At the PBEsol level, Cu₂Nb [Immm] shows a volume of 13.5 A^3/atom. According to rVV10, HfTaNb2N4 [P4mm] (remark: doubtful: it includes the strain energy of another functional's geometry) has a formation energy per atom of -1.17 eV per atom. At the HSE03 level, Si₃CSn₂ [Imm2] shows a near-Fermi-level density of states (DOS, window half-width ≈ 0.2 eV) of 0.084 states/eV per atom, a G_VRH of 51.59 GPa, an E_Hill of 129.6 GPa, a polycrystalline Poisson's ratio ν (Hill average) of 0.256, an empirical Vickers hardness estimate of 7.791 GPa and a longitudinal sound speed in the polycrystalline material of 5.920 km/s. At the PET-MAD-S 1.6+D3(BJ) (machine-learned potential) level, Zn₄Se₃SF₄ [P1] shows a bulk modulus of 19 GPa.